{"compound": "La2PdSi", "space_group": "No. 11", "method": "DFT-r2SCAN", "shortest Pd–Si bond length [angstrom]": 2.69, "shortest La–Pd bond length [angstrom]": 3.07}
{"compound": "Ho5V2O12", "space_group": "P-1", "method": "r2SCAN+U", "a-axis hole mass m_h,a [mₑ]": 3.1}
{"compound": "LiMoO2(AsO4)", "space_group": "P21", "method": "DFT-r2SCAN", "calculated E_gap [eV]": 2.85}
{"compound": "LaRhSn2", "space_group": "No. 63", "method": "DFT-r2SCAN", "average Bader volume of La [Å³]": 23.2, "average Bader volume of Rh [Å³]": 23.0, "average Bader volume of Sn [Å³]": 25.6}
{"compound": "Tl2YP2S7", "space_group": "No. 15", "method": "r2SCAN+rVV10", "effective mass of electrons [mₑ]": 0.99}
{"compound": "Ni2PtCu", "space_group": "No. 139", "method": "DFT-r2SCAN", "DOS at E_F [per eV per atom]": 0.79}
{"compound": "Li2Cu2NpS4", "space_group": "No. 12", "method": "DFT-HSE06", "calculated minimum direct band gap [eV]": 1.83}
{"compound": "Ti4SnPN2", "space_group": "No. 187", "method": "DFT-r2SCAN", "compression modulus [GPa]": 175}
{"compound": "CrCoGe", "space_group": "P63/mmc", "method": "DFT-r2SCAN", "average net Bader charge per Cr atom [e]": 0.76, "average net Bader charge per Co atom [e]": -0.41, "average net Bader charge per Ge atom [e]": -0.36}
{"compound": "Ba2Ni2Ir", "space_group": "R-3m", "method": "r2SCAN+rVV10", "elastic constant C11 [GPa]": 131, "elastic constant C12 [GPa]": 50.2, "elastic constant C13 [GPa]": 2.5, "elastic constant C33 [GPa]": 36.2, "elastic constant C44 [GPa]": -0.1, "elastic constant C14 [GPa]": -0.1}
{"compound": "Mn3Au11", "space_group": "No. 12", "method": "DFT-r2SCAN", "average Bader volume of Mn [Å³]": 11.1, "average Bader volume of Au [Å³]": 18.6}
{"compound": "Mo2N", "space_group": "Pbcn", "method": "DFT-r2SCAN", "4d orbital population per Mo atom (occupied states)": 4.9, "occupied Mo 4d band centre relative to E_F [eV]": -3.20, "2p orbital population per N atom (occupied states)": 4.0, "occupied N 2p band centre relative to E_F [eV]": -6.98}
{"compound": "Fe6GaB2", "space_group": "No. 71", "method": "DFT-r2SCAN", "V/N [Å3/atom]": 10.4}
{"compound": "La2In3Sn", "space_group": "No. 25", "method": "DFT-r2SCAN", "density [g/cc]": 6.97}
{"compound": "Ag8In2Ga", "space_group": "C2/m", "method": "DFT-r2SCAN", "4d orbital population per Ag atom (occupied states)": 9.8, "occupied Ag 4d band centre relative to E_F [eV]": -5.13, "5s orbital population per In atom (occupied states)": 1.3, "occupied In 5s band centre relative to E_F [eV]": -5.92, "5p orbital population per In atom (occupied states)": 2.5, "occupied In 5p band centre relative to E_F [eV]": -3.48}
{"compound": "Ta5FeRu4", "space_group": "P4/mmm", "method": "DFT-r2SCAN", "450 nm reflectance [%]": 54, "550 nm reflectance [%]": 52, "633 nm reflectance [%]": 51, "650 nm reflectance [%]": 51}